Computed values

Q: What does PBE0@PBE give for a (11-20) slab of wurtzite GaAs (8.1 Å thick film)?
A: The electron affinity is 3.2 eV.
Experimentally, GaAs (cubic, F-43m) has an electron affinity of 4.07 eV.

Task: estimate the PBE+D3(BJ) result for a 2D slab of ordered In0.5Ga0.5Se [P-3m1, trigonal] (2 layers thick).
Answer: electron affinity 4.6 eV

Task: estimate the SCAN result for a (010) slab of Li2ScBiS4 [C2/m, monoclinic] (3.8 Å thick film).
Answer: electron affinity 2.9 eV

Q: What does HSE06@PBE give for the (11-20) surface of Cd2SSe [P3m1] (6.3 Å film)?
A: The electron affinity is 3.8 eV.

Q: What does r²SCAN give for a (010) slab of ordered Si0.5Ge0.5 [Ama2, orthorhombic] (slab thickness 11.1 Å, H-passivated)?
A: The electron affinity is 3.6 eV.

Q: What does PBE give for a neutral oxygen vacancy (3-fold site) in a sheet of PdSeO3 (supercell size: 20 atoms) (remark: doubtful)?
A: The electron affinity is 4.8 eV.

Task: estimate the PBEsol result for a (100) slab of tetragonal GeO2 (8.9 Å thick film).
Answer: electron affinity 6.2 eV

Q: What does LAK give for a (100) slab of Al6P3As2Sb [C2, monoclinic] (12.0 Å thick film)?
A: The electron affinity is 4.2 eV.

Q: What does r²SCAN give for a (001) slab of YNbO4 [P2/c, monoclinic] (10.5 Å thick film)?
A: The electron affinity is 3.6 eV.

Q: What does PBE give for a (10-10) slab of zincite (ZnO) (11.4 Å thick film)?
A: The electron affinity is 4.9 eV.
Experiment gives it an electron affinity of 4.6 eV (single crystal, (10-10) face, sputtered and annealed, extrapolated to time zero after annealing, ARUPS).

Task: estimate the HSE06 result for a (10-10) slab of PbSn2SSe2 [P-3m1, trigonal] (10.9 Å thick film) (remark: doubtful: the step to a band edge, which was taken from another method's bands, may not hold here).
Answer: electron affinity 4.2 eV

Task: estimate the r²SCAN result for a (100) slab of Mg3SSeTe [Imm2, orthorhombic] (6.4 Å thick film).
Answer: electron affinity 3.0 eV

Q: What does HSE06@PBE give for a 2D slab of As2Se2S?
A: The electron affinity is 3.5 eV.

Task: estimate the PBE+D3 result for a 2D slab of matlockite-type BiOI (3 layers thick).
Answer: electron affinity 4.7 eV

Task: estimate the LDA result for a 2D slab of litharge (PbO) (2 layers thick).
Answer: electron affinity 2.6 eV

Q: What does PBE0@PBE give for a 2D slab of BN [P-6m2, hexagonal] (number of layers: 1)?
A: The electron affinity is 0.7 eV.
In experiments on BN (cubic, F-43m), the electron affinity is -0.3 eV.